According to GGA-PBE, neutral V_C (4-fold site) in WSiC2 (R3m) (28-atom cell) has a DOS within ~0.4 eV of E_F of 0.397 states/eV per atom.

At the r²SCAN+D3(BJ) level, neutral O_i in NbTaCN (Pmm2) (32-atom cell) shows a DOS within ~0.4 eV of E_F of 0.426 states/eV per atom.

According to RPBE, neutral Ge_Si (site 4 of 6) in Si2CGe (Cm) (36-atom cell) has a DOS within ~0.4 eV of E_F of 0.185 states/eV per atom.

At the DFT-LDA level, W (Im-3m) shows a DOS within ~0.4 eV of E_F of 0.488 states/eV per atom, a G_H of 162.9 GPa, an isotropic Young's modulus in the Voigt–Reuss–Hill (VRH) scheme of 423.4 GPa, a C11 of 583.6 GPa, a C12 of 236.7 GPa and a C44 of 156.2 GPa. In experiments on W (Im-3m), the shear modulus is 150 GPa (soft), the Young's modulus is 405 GPa (298 K, fibre), the C11 is 517 GPa (single crystal, 298 K), the C12 is 205 GPa (cubic, single crystal, 298 K, adiabatic) and the C44 is 152.7 GPa (single crystal, 293 K, ultrasonic).

According to GGA-PBE, In substituting for Sn in Nb6SnPb (Pm-3) (1 in 4) (remark: doubtful) has a DOS within ~0.4 eV of E_F of 1.076 states/eV per atom.

According to GGA-PBEsol, neutral V_Si (next to 1 Mo, 6 Si, 4 Ti and 1 W) in MoWTi2Si4 (Pmm2) (32-atom cell) has a DOS within ~0.4 eV of E_F of 0.542 states/eV per atom.

According to r²SCAN, Sn_Mo in RuMoN2 (P6_3/mmc) (25% Sn) has a DOS within ~0.4 eV of E_F of 0.658 states/eV per atom.

At the GGA-PBE level, Mg substituting for In in InAuSb2 (R3m) (1 in 7) shows a DOS within ~0.4 eV of E_F of 0.654 states/eV per atom.

At the GGA-PBEsol level, Al2NiTi3Hf3 (Amm2) shows a DOS within ~0.4 eV of E_F of 1.018 states/eV per atom.

At the r²SCAN level, Al6Ni5Rh (P4/mmm) shows a DOS within ~0.4 eV of E_F of 0.392 states/eV per atom.

According to r²SCAN+rVV10, PbSn3In4 (I-42m) has a DOS within ~0.4 eV of E_F of 0.523 states/eV per atom.

According to LAK, VNb3O8 (C222) has a DOS within ~0.4 eV of E_F of 0.274 states/eV per atom.